DFT results

crystal, symmetry, method, result
CsCl-type NiGa, -, r²SCAN, interband ε2 (3 eV) 7.1; interband ε2 (5 eV) 7.1
Ba₂HgS₅, Pnma, r²SCAN+rVV10, nearest neighbours (S–S) 2.08 Å; nearest neighbours (Hg–S) 2.34 Å; nearest neighbours (Ba–S) 3.13 Å